DFT results

At the HSE06 ΔSCF on r²SCAN+rVV10 geometries level, a Cl atom (in Cl3Zr; bonded to Zr, and to Hf of the surface) of the adsorbed product of the step O-H* + ZrCl4 → O-ZrCl3* + HCl on amorphous HfO2 with 6.7 OH per nm² (coverage 0.84 per nm²) (remark: its lab check passed, but had no case like this; one small patch, and a learned potential made the glass; the product may have lower forms) shows a Cl 2p3/2 core-level binding energy (CLBE, from the surface's pre-adsorption vacuum level, aligned to one measured peak) of 203.20 eV.